DFT results

formula, space group, case, theory, result
hexagonal indium gallium oxide InGaO3, P63/mmc, +0.8% biaxial strain in the (0001) plane, DFT-PBE, electron effective mass 0.17 electron masses
hexagonal CaNi2Zn3 intermetallic, P6/mmm, -, DFT-PBE, formation energy -0.3 eV per atom
orthorhombic ordered Mo0.75W0.25S2, Imm2, +0.5% uniaxial strain along [100], PBE+D3(BJ), volume 17 Å³ per atom
orthorhombic vanadium nickel silicide VNi3Si8, Cmmm, -, PET-OMat-S (machine-learned potential), bulk modulus 134 GPa